Computed values

At the ωB97M-V/C-PCM//B3LYP-D4 level, the aqueous cleavage of the Si-O bond of SiF3-OSi(OH)3 (a cluster model of SiO2) by F⁻ (6 further explicit waters, etchant at 1 mol/L, associative path) (remark: this method missed its lab check) shows a ΔG of adduct intermediate IM4 with respect to the separate reactants at 25 °C of -33.0 kJ/mol, a free energy of TS5 (Si-O bond breaking) at 25 °C with respect to the separated reactants of -22.7 kJ/mol and a product-complex free energy at 25 °C, referenced to the free reactants of -38.0 kJ/mol.